* methylated a-SiO₂ slab modeling SiOCH, bearing 2.8 Si-CH₃ groups and 1.4 OH groups per nm², reaction O-[C3H9Si]* + Ru(dmpd)2 → O-Ru(dmpd)* + [C3H9Si]dmpd (Ru(dmpd)2 = bis(2,4-dimethylpentadienyl)ruthenium) at a full inhibitor layer of (dimethylamino)trimethylsilane (bound by SiMe3(NMe2) + H* → SiC3H9* + C2H7N; 0.7 per nm²), cell footprint 1.45 nm², gas pressure set to 10 Pa: transition-state theory on optB88-vdW//r2SCAN+rVV10 (remark: not checked against measurements; from a constrained structure, not a true saddle; one patch of a glass that a learned potential made; the final products' energy is unknown; the slab may have a lower form; with estimated vibrations) log10 of the site-normalised net rate (s⁻¹) at 150 °C, parallel reactions not considered -25.8, log10 of the site-normalised net rate (s⁻¹) at 250 °C, parallel reactions not considered -21.1, log10 of the site-normalised net rate (s⁻¹) at 350 °C, parallel reactions not considered -17.9